Simulation summary

tetragonal Pt<sub>4</sub>Ru<sub>2</sub>Sc<sub>5</sub>Zr in I4/mmm by rev-vdW-DF2 (remark: doubtful: it includes the strain energy of another functional's geometry) → energy of mixing ΔE<sub>mix</sub> (reference states: Sc<sub>3</sub>RuPt<sub>2</sub> and Zr<sub>3</sub>RuPt<sub>2</sub>, both in space group P4/mmm) 20.69 meV/atom